Computed values

Task: estimate the DFT (PBEsol) result for orthorhombic NiGe in Pnma.
Answer: bulk modulus 156 GPa

Q: What does r2SCAN meta-GGA give for Ba<sub>5</sub>NiBi<sub>2</sub> in Pbam, orthorhombic?
A: The bulk modulus is 24 GPa.

Task: estimate the r²SCAN+rVV10 result for Pt<sub>9</sub>Te<sub>7</sub> in R3m, rhombohedral.
Answer: bulk modulus 98 GPa

Task: estimate the r2SCAN meta-GGA result for V<sub>2</sub>Tc in Cmmm, orthorhombic.
Answer: bulk modulus 247 GPa

Q: What does r2SCAN meta-GGA give for Y<sub>3</sub>Ni<sub>2</sub>ZnN in Fd-3m, cubic?
A: The bulk modulus is 109 GPa.

Task: estimate the DFT-LDA result for Ni3In2Sb in Immm.
Answer: bulk modulus 137 GPa

Task: estimate the DFT (PBEsol) result for MnNb<sub>35</sub>N<sub>18</sub> in Cm, monoclinic.
Answer: bulk modulus 270 GPa

Task: estimate the r2SCAN meta-GGA result for Tl<sub>2</sub>OsO<sub>5</sub> in P2<sub>1</sub>/c, monoclinic.
Answer: bulk modulus 16 GPa

Q: What does r²SCAN+rVV10 give for Ac<sub>8</sub>Mg<sub>7</sub>Ir<sub>4</sub> in P-3, trigonal?
A: The bulk modulus is 34 GPa.

Task: estimate the r2SCAN meta-GGA result for Ni<sub>2</sub>Ga<sub>2</sub>Sb in P3m1, trigonal.
Answer: bulk modulus 117 GPa

Task: estimate the r2SCAN meta-GGA result for Ba<sub>3</sub>Nb<sub>6</sub>Si<sub>4</sub>O<sub>26</sub> in P31m, trigonal.
Answer: bulk modulus 93 GPa

Q: What does r²SCAN+rVV10 give for LiAgSiS3 in C2221?
A: The bulk modulus is 52 GPa.